Calculated properties

Formula  Symmetry  Theory  Lattice constant a [angstrom]  c-axis length [angstrom]  Density ρ [g cm⁻³]  Mean NN distance [angstrom]
Ti3Nb3Pt2  R32  DFT (r2SCAN)  7.197  8.838  10.21  2.617